DFT results

bare Cu(111), tricarbonyl(trimethylenemethane)ruthenium adsorbed, 0.88 nm² cell, gas at 10 Pa
functional: transition-state theory on rev-vdW-DF2//r2SCAN+rVV10
remark: this method missed its lab check on desorption; a lower, reacted state exists
log10 θ_mol,eq (fractional, non-reactive) at 250 °C: -13.1

amorphous HfO2 with 6.7 OH per nm², HfCl4 adsorbed on a full inhibitor layer of 1,2,4-triazole (bound by triazole + OH* → C2H2N3* + H2O; 4.2 per nm²), less one molecule per cell,, 1.19 nm² cell, gas at 10 Pa
functional: transition-state theory on r2SCAN+rVV10
remark: not checked against measurements; one patch of a glass that a learned potential made; the adsorbed precursor has a lower state, perhaps behind a barrier; with estimated vibrations
log10 θ_mol,eq (fractional, non-reactive) at 250 °C: -0.4